Simulation summary

Q: What does LDA give for Zr2AgIn (P4mm, #99)?
A: The lowest optical phonon at the zone centre (negative if imaginary) is 105.5 cm⁻¹.

Task: estimate the PBEsol result for inverse Heusler Mn2CoAl (+0.8% equibiaxial strain in (001)) (remark: doubtful).
Answer: lowest optical phonon at the zone centre (negative if imaginary) 251.9 cm⁻¹

Task: estimate the PET-OMAD-S (machine-learned potential) result for TaSiC2 (R3m, #160).
Answer: lowest optical phonon at the zone centre (negative if imaginary) 139.7 cm⁻¹

Q: What does LDA give for a nanosheet of niobium(IV) selenide (biaxial strain ε_∥ = +0.75%)?
A: The lowest optical phonon at the zone centre (negative if imaginary) is 130.5 cm⁻¹.

Task: estimate the PET-MAD-S 1.6 (machine-learned potential) result for Pb5C4Ge (R3m).
Answer: lowest optical phonon at the zone centre (negative if imaginary) 23.58 cm⁻¹

Q: What does LDA give for BeTiN2 (P-6m2, #187) (remark: doubtful)?
A: The lowest optical phonon at the zone centre (negative if imaginary) is -445.4 cm⁻¹.

Q: What does r2SCAN give for calcium lanthanum sulphide (I-42d, #122) (+2% equibiaxial strain in (001))?
A: The lowest optical phonon at the zone centre (negative if imaginary) is 68.61 cm⁻¹.

Task: estimate the GFN1-xTB (tight binding) result for 3C-carborundum (+1% equibiaxial strain in (001)).
Answer: lowest optical phonon at the zone centre (negative if imaginary) 673.2 cm⁻¹

Task: estimate the LDA result for Al7P6As (R3m, #160).
Answer: lowest optical phonon at the zone centre (negative if imaginary) 51.83 cm⁻¹

Q: What does PET-OMAD-S (machine-learned potential) give for Mg5Ge3H (I4/mcm)?
A: The lowest optical phonon at the zone centre (negative if imaginary) is 61.85 cm⁻¹.

Q: What does LDA give for BiSbSe2Te (R3m) (+1.2% biaxial strain in the (0001) plane)?
A: The lowest optical phonon at the zone centre (negative if imaginary) is 51.98 cm⁻¹.

Task: estimate the SevenNet-0+D3(BJ) (machine-learned potential) result for a nanosheet of molybdenum(IV) selenide.
Answer: lowest optical phonon at the zone centre (negative if imaginary) 125.8 cm⁻¹